First-principles data

entrance-channel complex of the gas-phase RhH(CO)4 + Cl → Rh(CO)4 + HCl abstraction, doublet | ωB97X-D3(BJ) | Rh–H separation for the bond that undergoes scission in the reaction 1.56 angstrom | Rh-H Mayer bond order (bond broken by the reaction) 0.88 | Cl–H distance (bond formed in the reaction) 2.78 angstrom | MBO(Cl–H) for the bond formed during the reaction 0.03